Computed values

With PBEsol, we obtain for Na2BrCl [P4/nmm] (2 + 2 superlattice) an atomic volume of 24.0 Å3/atom.

With PBEsol, we obtain for CoCuGa2Ir2Ti2 [P-4m2] an enthalpy of formation of -0.58 eV per atom.

With PBEsol, we obtain for K2Na2O4Sn [C2/m] a calculated E_g^dir of 1.298 eV.

With SevenNet-l3i5 (machine-learned potential), we obtain for Mg4Se5Zn [I4/m] an isotropic shear modulus μ (Hill approximation) of 33.03 GPa, a polycrystalline Young's modulus (Hill) of 85.06 GPa, a c11 of 106.5 GPa, a c12 of 46.22 GPa, a c13 of 46.95 GPa and a c33 of 107.0 GPa.

Calculations on As2Ca2Cd2PSbSr2 [Cm] with PBEsol yield an effective mass of electrons of 0.11 m0.

With LDA, we obtain for BiNiY [P63/mmc] (remark: doubtful: the k-mesh, or the interpolation on it, may be too coarse) a density of electronic states g(E) within roughly 0.2 eV on either side of the Fermi level of 0.417 states/eV per atom.

With MGGAC, we obtain for Al2CdO4 [Pnma] (remark: doubtful) a m_h* (harmonic average over directions) of 3.021 m0.

Calculations on NiPSe3 [C2/m] (under biaxial strain of +3.6% in the (001) plane) with LDA (remark: not the ground state) yield a net magnetic moment μ of 0.23 μ_B/atom.